Calculated properties

Compound  Case  Functional  Remark  Zn-Te Wiberg bond order (bond to the leaving group)  Intrinsic atomic orbital charge on the central Zn [e]  Intrinsic atomic orbital charge on the leaving Te [e]
TS2, oxidation of Zn-Te by H2O2 in water, cluster Zn(OH)(H2O)2-TeH (model of ZnTe)  3 further explicit waters, etchant at 1 mol/L, multistep oxidation; at this point: Te-O forms, Zn-Te breaks, O-O breaks and H transfer  ωB97M-V/SMD//B3LYP-D4  probably too high, as this functional overestimates saddles with a long O-O bond  0.23  1.50  -0.52